Q: What does TASK give for CClN (Imm2)?
A: The calculated band gap is 6.77 eV.

Q: What does AM05 give for tetragonal CaCoO2 (P4/mmm, no. 123) (under 4 GPa pressure)?
A: The calculated band gap is 0.00 eV.

Task: estimate the GGA-PBEsol result for Ru4CuPt3Al8 (I4/mmm).
Answer: volume 13.4 Å³ per atom

Task: estimate the DFT-LDA result for trigonal PbS2Se2W (P-3m1, no. 164) (same cell size and shape as SnWS2Se2).
Answer: density of states within about 0.2 eV of the Fermi level 0.342 states/eV per atom

Task: estimate the HSE result for tetragonal AlMn2 (I4/mmm, no. 139) (under biaxial strain of +0.5% in the (110) plane).
Answer: calculated band gap 0.00 eV

Task: estimate the DFT-LDA result for NiAs-type barium oxide (P6_3/mmc, no. 194).
Answer: electron effective mass 0.49 electron masses
Measurements on BaO (phase not stated) find an electron mass of 0.86 m_e (500 to 700 K, polaron, Hall mobility).

Q: What does PBEsol+DMFT give for tetragonal Ga4Ge2La2Rh (I4/mmm, no. 139)?
A: The largest lasting moment of a d shell in the paramagnet is 0.053 μB, the largest instantaneous moment of a d shell is 1.161 μB and the mass enhancement of the quasiparticles is 1.008.

Task: estimate the DFT-LDA result for Cu3Au-type InNi3 (sheared by +3% between the [001] and [110] axes).
Answer: magnetic moment 0.00 μB per atom

Q: What does vdW-DF-C09 give for Mg2Hg2ZnTe5 (I-4m2) (+2% biaxial strain in the (001) plane)?
A: The electron effective mass is 0.07 electron masses.

Q: What does GGA-PBEsol give for cubic Ba2MoO6Zn (Fm-3m, no. 225)?
A: The density is 6.736 g/cm³, the mean distance to the nearest neighbour is 2.127 Å, the lattice constant a is 8.065 Å and the mean distance from the Zn site to its 6 nearest neighbours is 2.111 Å.
Experiment gives it a = 8.103 Å.

Q: What does HSE give for double perovskite La2LiO6Ru?
A: The calculated band gap is 2.27 eV.

Task: estimate the r²SCAN result for tetragonal F5K2NaOSn (I4mm, no. 107).
Answer: formation energy -2.76 eV per atom